Simulation summary

We ran r2SCAN on r2SCAN+rVV10 geometries on an N atom (in BCl2H5HfN3; bonded to 2 H, B and Hf) of the adsorbed product of the step Hf-N-H* + BCl3 → Hf-N-BCl2* + HCl (earlier: HfCl4 binds at N-H and loses Cl as HCl, then NH3 replaces the grafted group's Cl with NH2, releasing HCl (three times)) on β-Si$_{3}$N$_{4}$(0001) (6.0 NH$_{2}$/nm², 6.0 NH/nm²) (coverage = 0.67/nm2) (remark: the product may have lower forms) and found that its net Bader charge of the nitrogen atom in the ground state is -1.55 e, its Bader charge on N in the core-hole state, including the charge of the hole is -1.42 e and its extra electrons in the adsorbate's Bader volumes with the core hole relative to the ground state (overestimate of charge transfer) is 0.18.
We ran r2SCAN on r2SCAN+rVV10 geometries on an N atom (in Cl2H2MoNO; bonded to 2 H and Mo; donating an H bond to O) of the adsorbed product of the step O-MoOCl3* + NH3 → O-MoOCl2(NH2)* + HCl (earlier: MoOCl4 binds at O-H and loses Cl as HCl) on silanol-terminated SiO$_{2}$ (α-cristobalite, (101) face) with 4.9 single ≡Si–OH sites per nm² (coverage = 0.61/nm2) (remark: the product may have lower forms) and found that its net Bader charge of the nitrogen atom in the ground state is -1.22 e.
When a substitutional Mg impurity at the Ga site complexed with the H interstitial in GaN (charge 0, atom: N with 1 H at 1.03 Å, 3 Ga at 2.02 to 2.03 Å and 1 Mg at 2.16 Å, 1.0 Å from the defect) is calculated with r2SCAN, the net Bader charge on N in the ground state is -1.64 e and the shift in the QTAIM atomic charge of N from its value in the defect-free crystal is -0.03 e.
We ran r2SCAN on a substitutional Mg impurity at the Al site in AlN (net charge -1 e) and found that its 3-atom average of the N net atomic charge (Bader) at 2.0 Å from the defect center is -2.37 e, its net atomic charge from Bader analysis for one N atom 2.1 Å from the center of the defect is -2.38 e, its net atomic charge from Bader analysis for one N atom 3.1 Å from the center of the defect is -2.40 e and its 11-atom average of the Al net atomic charge (Bader) at 3.1 Å from the defect center is 2.40 e.